We ran DFT (PBEsol) on V(Rb)⁰ in RbTlS [#12] (simulation box of 36 atoms) (remark: doubtful: it relaxed to a cell whose proportions differ from the given one's by over 8%) and found that its calculated largest energy gap near the Fermi level is 1.414 eV and its calculated E_LUMO − E_HOMO is 0.000 eV.
We ran r2SCAN+rVV10 on MgIn2Se4 [#227] and found that its calculated largest energy gap near the Fermi level is 1.512 eV and its calculated E_LUMO − E_HOMO is 1.512 eV.
We ran CAM-B3LYP on CsFeGaF6 [P312] (remark: doubtful) and found that its calculated largest energy gap near the Fermi level is 6.830 eV.
When Pb(i)⁰ in Sc2PbZrO6 [#146] (simulation box of 30 atoms) is calculated with vdW-DF, the calculated largest energy gap near the Fermi level is 0.769 eV and the calculated E_LUMO − E_HOMO is 0.489 eV.